Simulation summary

* BH3 adsorbed on Mo(110) precovered with 8.0 O per nm², 1.12 nm² cell: rev-vdW-DF2 (remark: the layer rearranges into a higher form than its reference, and a lower one may exist) shortest bond from adsorbate B to surface Mo 2.26 Å, shortest bond from adsorbate H to surface Mo 1.99 Å, longest B-H bond length within the adsorbate 1.27 Å